We ran HSE12s on the (1 1 0) facet of zircon-type gadolinium chromate(V) (7.6 Å film) (remark: doubtful: this k-mesh is coarse for a metal) and found that its WF is 6.36 eV.